Simulation summary

In2AlGaSe4, 2D sheet | DFT-r2SCAN | maximum zone-centre vibrational frequency of the computational cell: 376.1 cm-1 | E_mix (reference: InGaSe2 and InAlSe2 sheets of the same type): -3.349 meV per atom
AlIn2Ga3As6 [No. 157] | PET-OMAD-S+D3(BJ) (machine-learned potential) | maximum zone-centre vibrational frequency of the computational cell: 367.6 cm-1 | mixing enthalpy with respect to P3m1 InGaAs2 and P3m1 AlGaAs2: -5.033 meV per atom